Simulation summary

Compound & Space group & System & Theory & Result \\
\hline
AlBiO3 & C2/m & +2% biaxial strain in the (001) plane & SevenNet-0 (machine-learned potential) & total energy per atom referenced to zero strain 4.594 meV/atom; mean in-plane normal stress in the tension-positive convention 2.978 GPa \\
ordered Cs0.5Li0.5I & No. 129 & +1.5% strain applied along the [001] axis & DFT-r2SCAN & total energy per atom referenced to zero strain 0.663 meV/atom; axial stress under uniaxial loading (tensile positive) 0.330 GPa \\
NaTl-type lithium aluminide & - & +1.5% (110) biaxial strain & PET-MAD-S 1.6 (machine-learned potential) & total energy per atom referenced to zero strain 2.452 meV/atom; mean in-plane normal stress in the tension-positive convention 1.649 GPa \\
wurtzite magnesium telluride & No. 186 & +1.5% (0001) biaxial strain & PET-MAD-S 1.6 (machine-learned potential) & total energy per atom referenced to zero strain 2.928 meV/atom; mean in-plane normal stress in the tension-positive convention 0.907 GPa \\
ordered AlP0.6Sb0.4 & No. 160 & ε_biax = -4.5% in the (10-10) plane, all other strains zero & PET-OMat-S (machine-learned potential) & total energy per atom referenced to zero strain 52.27 meV/atom; mean in-plane normal stress in the tension-positive convention -8.289 GPa \\
YSc3O8 & No. 8 & -0.8% (010) biaxial strain & DFT-r2SCAN & total energy per atom referenced to zero strain 1.172 meV/atom; mean in-plane normal stress in the tension-positive convention -2.093 GPa \\
2H-aluminum monophosphide & - & -0.8% (0001) biaxial strain & DFT-r2SCAN & total energy per atom referenced to zero strain 1.686 meV/atom; mean in-plane normal stress in the tension-positive convention -1.693 GPa \\
Ag2HgGeTe4 & No. 121 & ε_biax = +1.5% in the (100) plane, all other strains zero & DFT-PBEsol & total energy per atom referenced to zero strain 4.215 meV/atom; mean in-plane normal stress in the tension-positive convention 1.390 GPa \\
B-type Sc2O3 & C2/m & +1.5% uniaxial strain along [001], other dimensions held & PET-OMAD-S (machine-learned potential) & total energy per atom referenced to zero strain 2.671 meV/atom; axial stress under uniaxial loading (tensile positive) 5.122 GPa \\
orthorhombic lanthanum yttriate & - & ε_biax = +2.4% in the (001) plane, all other strains zero & PET-OMAD-S (machine-learned potential) & total energy per atom referenced to zero strain 14.54 meV/atom; mean in-plane normal stress in the tension-positive convention 6.093 GPa \\
Na2Li2CaP2 & R-3m & -0.8% uniaxial strain along [1-100] & DFT-r2SCAN & total energy per atom referenced to zero strain 0.339 meV/atom; axial stress under uniaxial loading (tensile positive) -0.703 GPa \\
indium mononitride & No. 216 & uniaxially strained by +2% along [110], zero transverse strain & SOGGA11 & total energy per atom referenced to zero strain 3.797 meV/atom; axial stress under uniaxial loading (tensile positive) 3.992 GPa \\
10H-carborundum & No. 156 & +0.5% (10-10) biaxial strain & DFT-PBEsol & total energy per atom referenced to zero strain 0.876 meV/atom; mean in-plane normal stress in the tension-positive convention 2.697 GPa \\
Si7C & No. 25 & +2.4% strain applied along the [010] axis & PET-MAD-S 1.6 (machine-learned potential) & total energy per atom referenced to zero strain 5.259 meV/atom; axial stress under uniaxial loading (tensile positive) 4.160 GPa \\
Al4P2AsSb & No. 38 & +1.5% (001) biaxial strain & DFT-PBEsol & total energy per atom referenced to zero strain 3.311 meV/atom; mean in-plane normal stress in the tension-positive convention 1.533 GPa \\
MgLaCuP2 & No. 156 & -0.8% (11-20) biaxial strain & DFT (LDA) & total energy per atom referenced to zero strain 1.412 meV/atom; mean in-plane normal stress in the tension-positive convention -1.417 GPa \\